| formula | symmetry | case | method | remark | result |
|---|---|---|---|---|---|
| CsSbF6 (cesium hexafluoroantimonate) | F-43m | - | PBE0 | - | calculated direct band gap 8.96 eV; density ρ 2.91 g/cm3; energy above the convex hull of competing phases 31 meV per atom |
| Pt2K2RbCs | P-3m1 | - | r²SCAN+rVV10 | - | density ρ 6.07 g/cm3; E_coh per atom 2.62 eV/atom |
| Al2Ni2LiSi | P-3m1 | - | the learned potential PET-OMATPES, at its own relaxed structure and not DFT's | - | MLIP-optimized volume 11.68 Å3/atom; MLFF formation energy at the MLFF-optimized geometry -0.434 eV/atom; energy relative to competing phases after MLIP-only relaxation 96 meV per atom |
| RbCuS | P42/m | - | DFT-HSE06 | - | calculated electronic band gap 0.0 eV |
| GdMgAu | P-62m | - | DFT-PBE | - | E_form -0.7 eV/atom |
| chalcopyrite copper gallium diselenide | - | temperature: 300, doping: 20 | scattering in proportion to the density of states in r²SCAN with spin-orbit coupling | - | S (p = 10²⁰ cm⁻³, T = 300 K, τ⁻¹ ∝ DOS) 53 uV/K |
| ReNiLaO6 | P2_1/m | - | r²SCAN+U | - | E_form -2.3 eV/atom |
| Ga2Np | C2/m | - | DFT-r2SCAN | - | density ρ 9.55 g/cm3; energy above the convex hull of competing phases 12 meV per atom; E_coh per atom 3.89 eV/atom; DOS at the Fermi level 0.57 per eV per atom |
| P2O2F4 | P2_1/m | - | PBE+D3 | - | calculated direct band gap 5.35 eV |
| RbSb2O3Br | R3m | - | r²SCAN+rVV10 | - | density ρ 4.47 g/cm3; energy above the convex hull of competing phases 34 meV per atom; E_coh per atom 3.92 eV/atom |
| TlBiSe2O6 | P-3m1 | - | DFT-r2SCAN | - | average volume per atom 23 Å3/atom |
| beta-lead dioxide | - | - | DFT-PBE | - | magnetic moment per atom 0.0 μB/atom |
| BiCuEu | P6_3/mmc | - | r²SCAN+rVV10 | - | average volume per atom 26 Å3/atom |
| LaZnNS | R3m | - | r²SCAN+rVV10 | - | density ρ 4.45 g/cm3; E_coh per atom 4.66 eV/atom |
| RbAuO2 | Cmcm | - | r²SCAN+rVV10 | - | calculated electronic band gap 1.9 eV |
| LaIn2Sn2 | P4/m | - | DFT-PBE | - | magnetic moment per atom 0.0 μB/atom |
| RuPtP2S2 | P2_1 | - | DFT-PBE | - | magnetic moment per atom 0.0 μB/atom |
| infinite-layer SrFeO2 | P4/mmm | - | r²SCAN+U | - | modulus of rigidity (G) 67.9 GPa; Young's modulus (Y) 170 GPa |
| CoKCsO3 | Ama2 | - | DFT-r2SCAN | - | average volume per atom 20 Å3/atom |
| LaNiPt4 | P-6m2 | - | DFT-PBE | - | magnetic moment per atom 0.0 μB/atom |
| FePO4 (iron phosphate) | C222 | - | PBEsol+U | without LO-TO splitting | maximum zone-center phonon frequency (no LO-TO splitting) 1154 cm^-1 |
| VCuK2S4 | Fddd | - | DFT-r2SCAN | - | magnetic moment per atom 0.0 μB/atom |
| AcRb3Br6 | P2_1/c | - | DFT-HSE06 | - | calculated electronic band gap 5.7 eV |
| RuNaO3 | Pnma | - | DFT-r2SCAN | - | E_form -1.4 eV/atom |